HSE06 predicts that NiVO4 (space group C2/m) has a maximum on-site magnetic moment of 0.90 Bohr magnetons, a saturation magnetization of 0.18 T and an energy of the lowest non-ferromagnetic order relative to the ferromagnetic state of -1 meV per magnetic atom.
r²SCAN+U predicts that LiCoCrO4 (space group C2/c) has a maximum on-site magnetic moment of 1.71 Bohr magnetons, a saturation magnetization of 0.36 T and an energy of the lowest non-ferromagnetic order relative to the ferromagnetic state of 2.6 meV per magnetic atom.
r2SCAN gives Fe2Co2Al (space group R-3m) a maximum on-site magnetic moment of 2.84 Bohr magnetons, a saturation magnetization of 1.71 T, an absolute spin polarisation at the Fermi level of 24 % and an energy of the lowest non-ferromagnetic order relative to the ferromagnetic state of 178 meV per magnetic atom.
r2SCAN gives Ti2ZnGa (space group P4/mmm) a maximum on-site magnetic moment of 0.88 Bohr magnetons, a saturation magnetization of 0.00 T, an absolute spin polarisation at the Fermi level of 0.00 % and an energy of the lowest non-ferromagnetic order relative to the ferromagnetic state of -19 meV per magnetic atom.